Tl$_{2}$ZrBr$_{6}$ (R$\bar{3}$, No. 148), sheet, 2 layers by r²SCAN+rVV10 => calculated band gap 2.97 eV